Simulation summary

- rhombohedral In2ScB2N5 in R3m, using the In2GaB2N5 cell parameters: DFT-PBEsol me* 0.28 mₑ
- tetragonal HfPtO4 in I41md: DFT-HSE06 E_form -2.09 eV atom⁻¹